DFT results

Q: What does PBEsol on HSE06 geometries give for a germanium–vacancy defect pair (Ge_{Si}–Vac_{Si}) in c-Si (charge +1, spin 1/2, about Cs symmetry, nucleus: Si with 3 Si at 2.34 Å, with the most spin) (remark: sensitive to the k-mesh; rough, as it's sensitive to the k-mesh; the isotropic part lacks core polarization)?
A: The isotropic hyperfine constant a(²⁹Si) is -273 MHz and the silicon-29 dipolar hyperfine coupling constant (A∥ − A_iso)/2 is -41.0 MHz.